First-principles data

baddeleyite (O2Zr), Ga–Ga defect pair (Ga_Zr–Ga_Zr), charge -2, atom: Ga with 6 O at 1.94 to 2.32 Å, part of the defect by r2SCAN ΔSCF (remark: such values missed their lab check, which had only other elements) → Ga 2p XPS chemical shift vs. Ga on the Zr site (q = -1) -0.30 eV, initial-state component of the Ga 2p XPS chemical shift, referenced to gallium substituting for zirconium in the -1 charge state -0.31 eV, final-state contribution to the Ga 2p core-level shift relative to Ga on the Zr site in charge state -1 0.01 eV
surface decomposition of CH2OH* to CHOH* + H* on the Al termination of NiAl(100) by harmonic transition-state theory on optB88-vdW//rev-vdW-DF2 (remark: the same calculation in rev-vdW-DF2 missed its lab check on barriers) → log10 kf(200 °C) in s⁻¹ -1.1, log10 kf(300 °C) in s⁻¹ 1.5, log10 kf(400 °C) in s⁻¹ 3.3, base-10 logarithm of the per-site reverse rate constant in s⁻¹ at 300 °C and unit coverages 2.3
the aqueous conversion of [Ti(SO4)(H2O)5]⁺ (octahedral, doublet, ligand bound by 1 sulfuryl O) to [Ti(HSO4)(OH)(H2O)4]⁺ (octahedral, doublet, ligand bound by 1 sulfuryl O, protonated at sulfuryl O), balanced by liquid water; ligand, in any protonation state: sulfate by PBE0-D3(BJ)/SMD//B3LYP-D4 with no outer waters (remark: not checked against measurements) → ΔG° at 25 °C 15.1 kJ/mol
HfSiO4 [I41/amd], Cu on Hf's site, charge -1, spin 1, about C2v symmetry, nucleus: Si with 4 O at 1.63 Å, 3.39 Å from the atom with the most spin, mean of 2 alike by r2SCAN on HSE06 geometries → local spin population from Voronoi analysis 0.003 electrons
heavily magnesium-doped 3C-SiC (F-43m, doping concentration 3.0×10²¹ cm⁻³, 6.25% C-site substitution), periodic array of neutral dopants, at the undoped r2SCAN lattice, site symmetry 3m, no spin-orbit coupling by TASK on r2SCAN geometries (remark: not checked against measurements; another form is close in energy, and other methods may prefer it) → doping-induced shift of the lowest VBM-derived level -0.375 eV, spectral weight of the lowest sublevel of the split valence band edge 38 %, dopant-induced energy shift of the second-lowest-lying state split from the valence-band edge -0.289 eV, spectral weight of the second-lowest sublevel of the split valence band edge 24 %, third-lowest valence band edge sublevel shift on doping 1.530 eV, spectral weight of the third-lowest level into which the valence band edge splits 12 %
amorphous indium gallium zinc oxide with an atomic ratio of In:Ga:Zn = 5:1:6, In atom (bonded to 4 O; to 5 O without the defect; 3.27 Å from the defect) at an O vacancy holding one H (charge +1; as H on metal; the missing O was bonded to 3 In; nearest metals In at 2.1 Å, In at 2.3 Å, In at 2.5 Å, Zn at 3.4 Å and In at 3.5 Å) by r2SCAN (remark: not checked against measurements; a learned potential made the glass; without the cell's charged background, about 0.2 eV higher per unit of positive charge; with the core hole its sign may differ) → initial-state In 1s core-level binding energy shift relative to the In average in the defect-free film 0.39 eV, initial-state In 1s core-level binding energy shift relative to the same atom in the defect-free structure 0.01 eV
α-cristobalite SiO2(101) with 4.9 single silanols per nm², band of the Si-O stretch of OH bonded to Si (mixed with the bend of OH bonded to Si; motion of the slab's own bonds; the lower in wavenumber of 2 such; 3 modes per cell) at the reacting site after the step O-MoOCl3* + H → O-MoOCl2* + HCl (earlier: MoOCl4 binds at O-H and loses Cl as HCl), 1.6 nm² cell by r2SCAN+rVV10 (remark: such values missed their lab check in r2SCAN+rVV10; the product may have lower forms) → lowest harmonic frequency in the band 882 1/cm, highest harmonic normal-mode frequency within the band 905 1/cm
monoclinic HfO2 [P21/c], Sc on Hf's site next to Ta on Hf's site, charge +1, spin 1/2, about C1 symmetry, nucleus: O with 3 Hf at 2.04 to 2.15 Å, 2.76 Å from the atom with the most spin by HSE06 → a_iso(¹⁷O) -8.61 MHz, ¹⁷O anisotropic HFCC A_aniso (A∥ = A_iso + 2A_aniso) -9.14 MHz, e²qQ/h for ¹⁷O -1.22 MHz, asymmetry parameter η 0.54, local spin population from Voronoi analysis 0.052 electrons, Ns↑ − Ns↓ in the atom's PAW sphere 0.001 electrons
Mn_2 cluster supported on a MoTe2 monolayer, unreacted with the surface by r2SCAN+rVV10 (remark: this method missed its lab check; an atom lies within the surface; rests on an intact structure that is metastable against reacting with the surface; its magnetic state differs between methods; the flat form isn't level) → energy difference between heaped or upright and flat-lying structures (former minus latter) 1.01 eV
amorphous ternary oxide containing gallium and zinc in a mole ratio of 5 to 1, Ga atom (bonded to 4 O; 2.62 Å from the defect) (the higher in coupling of 2 such) at interstitial H (charge -1; as H on metal; nearest metals Zn at 1.7 Å, Ga at 1.7 Å, Ga at 2.6 Å, Ga at 2.6 Å and Ga at 3.3 Å) by r2SCAN (remark: such values missed their lab check; a learned potential made the glass; usually not the lowest form at this charge; the sign means little, as η is near 1) → NQCC C_Q for Ga-71 12.6 MHz, electric field gradient asymmetry parameter 0.97
initially bare SrO-terminated tetragonal SrTiO3(001) surface with 2 F in place of each of 2.5 O per nm², 1.21 nm² cell by r2SCAN+rVV10 → average Bader charge, before surface modification, on surface Ti atoms that receive 1 added F 2.32 e, mean net atomic charge (Bader) after modification, surface Ti with 1 added F neighbours 2.32 e, ⟨d(Ti–O)⟩ of the intact back bonds before modification for surface Ti bonded to 1 of the added F atoms 1.957 angstrom, mean Ti–O back-bond length after modification, intact back bonds of surface Ti bonded to 1 added F 1.922 angstrom
rutile O2Sn, Si dopant on a Sn site (Si_Sn), charge 0, D2h symmetry, atom: the defect's Si, with 6 O as neighbours by r2SCAN → highest local vibrational mode (LVM) frequency with only this atom allowed to move 467 1/cm, Einstein wavenumber along the intermediate principal axis (all other atoms fixed) 414 1/cm, ν̃_E (softest axis, all other atoms fixed) 369 1/cm
the aqueous oxidation of the Si-Si bond of SiF3-SiH2CH3 (a cluster model of carbon-doped silicon) by H2O2, 3 further explicit waters, etchant at 1 mol/L, multistep oxidation by DLPNO-CCSD(T)/CBS//B3LYP-D4 plus ωB97M-V/SMD solvation (remark: this method missed its lab check) → ΔG of the reactant complex vs. separated reactants (25 °C) 33.6 kJ/mol, free energy ΔG of the reaction intermediate referenced to infinitely separated reactants (adduct, 25 °C) 49.7 kJ/mol, G_rel of TS2 (Si–O formation + Si–Si scission + O–O scission + H transfer, 25 °C, zero at isolated reactants) 74.8 kJ/mol, ΔG of the product complex vs. separated reactants (25 °C) -533.3 kJ/mol
iodine adatom on oxygen-precovered ruthenium (0001) (9.8 × 10¹⁴ O atoms/cm²), 1.02 nm² cell by rev-vdW-DF2 → net adsorbate charge (Bader partitioning of the electron density) -0.04 e, work-function difference between the surface with and without the adsorbate -0.50 eV, wavenumber of the stiffest harmonic adsorbate mode 135 1/cm
β-Si3N4(0001) with surface densities of 6.0 nm⁻² for NH2 and 6.0 nm⁻² for NH, band of the symmetric N-H stretch of hydrogen-bonded NH2 bonded to Hf and Si (one mode per cell) at the reacting site before the step N-H* + N-HfCl3* → (N)2HfCl2* + HCl (earlier: HfCl4 binds at N-H and loses Cl as HCl), 1.5 nm² cell by rev-vdW-DF2 (remark: not checked against measurements) → absolute IR intensity A per cell (E-field perpendicular to the surface) 9.8 km/mol
surface reaction SiH2I2* → SiHI2* + H* on silicon-terminated tetragonal MoSi2(112) precovered with 9.7 CO/nm², 1.24 nm² cell by harmonic transition-state theory on r2SCAN+rVV10//rev-vdW-DF2 (remark: the same calculation in rev-vdW-DF2 missed its lab check on clean surfaces' barriers; the layer has a lower arrangement that the search missed; the surface itself rearranges; counts from the reactant's rearranged layer; the top may be too high, as its layer is in a higher form than the reactant's; may include a further rebuilding of the surface) → common logarithm of the reaction probability per surface collision from the gas phase at 300 °C, layer blocking not included -32.1
β-Ga2O3 [C2/m], Au on Ga's site, charge -1, spin 1/2, on the Ga site with 6 O at a mean 2.00 Å, about C1 symmetry, nucleus: O with 2 Ga at 1.80 Å and 1 Au at 2.09 Å, 2.09 Å from the atom with the most spin by HSE06 → atomic p spin population ρp (PAW sphere) 0.063 electrons
O2 on hydroxylated α-Al2O3 (0001) with 5.1 on-top OH and 5.1 bridging OH groups per nm², coverage 0.73 per nm², intact by r2SCAN+rVV10 (remark: not checked against measurements) → energy of adsorption, negative when adsorption is favorable -0.12 eV
amorphous HfO2 on an amorphous InGa3Zn2O8 substrate, Ga atom (bonded to 4 O at 1.79 to 1.92 Å; 2.3 Å from the defect's centre; 2.0 Å into the amorphous InGa3Zn2O8 from the interface) at an O vacancy with added 2 F (charge 0; 2.4 Å into the amorphous InGa3Zn2O8 from the interface) in a stack by r2SCAN ΔSCF on HSE06 geometries (remark: atoms' shifts narrowly missed their lab check; one small model of the interface) → Ga 2p binding energy shift relative to the average inside the defect-free amorphous InGa3Zn2O8 -0.15 eV
InGaZnO4 in the amorphous phase, O atom (bonded to 1 In, 1 Ga and 1 Zn; 3.02 Å from the defect) at an O vacancy holding one H (charge -1; as H on metal; the missing O was bonded to 1 In, 1 Ga and 1 Zn; nearest metals Zn at 1.7 Å, In at 1.9 Å, Ga at 2.3 Å, Ga at 2.6 Å and Ga at 3.1 Å) by r2SCAN (remark: not checked against measurements; a learned potential made the glass; it may ionize in a larger cell; metals trap two of the electrons, and in HSE06 such forms are almost never as stable as charge +1; without the cell's charged background, about 0.2 eV higher per unit of positive charge; with the core hole its sign may differ) → initial-state O 1s core-level binding energy shift relative to the O average in the defect-free film 0.34 eV, initial-state O 1s core-level binding energy shift relative to the same atom in the defect-free structure 0.28 eV
CH3 adsorbed on Si-terminated CoSi2(111) precovered with 1.8 PF3 per nm², 1.12 nm² cell by rev-vdW-DF2 → minimum bond length from adsorbed-species carbon to surface silicon 1.90 angstrom, carbon–hydrogen bond length in the adsorbate 1.10 angstrom
amorphous ternary oxide containing indium and zinc in a mole ratio of 1 to 1, O atom (bonded to 3 In; 2.93 Å from the defect) at interstitial H (charge +1; as a hydroxyl; nearest metals Zn at 2.5 Å, In at 2.6 Å, In at 2.6 Å, In at 2.7 Å and In at 3.1 Å) by r2SCAN (remark: such values missed their lab check; a learned potential made the glass; includes a lasting rearrangement of the glass) → ¹⁷O quadrupole coupling constant (C_Q) 5.49 MHz, electric field gradient asymmetry parameter 0.32
amorphous ternary oxide containing indium and zinc in a mole ratio of 2 to 1, Zn atom (bonded to 4 O; 2.42 Å from the defect) at an O vacancy holding two H (charge +2; as one H on metal and a hydroxyl; the missing O was bonded to 4 In; nearest metals In at 1.9 Å, In at 2.4 Å, In at 2.5 Å, In at 2.9 Å and Zn at 3.5 Å) by r2SCAN (remark: such values missed their lab check; a learned potential made the glass) → ⁶⁷Zn NMR quadrupolar coupling parameter C_Q 18.1 MHz, electric field gradient asymmetry parameter 0.86
an O vacancy near the interface of amorphous ZrO2 on amorphous SiO2, 2.7 Å into the amorphous SiO2 from interface 2, at a site bonded to 2 Si, Fermi level at the VBM of amorphous ZrO2, against O2 molecules by HISS (remark: one site in one model; not converged with the cell's size; not checked against measurements) → ΔHf (q = +2) -0.92 eV, ΔHf (q = +1) 3.18 eV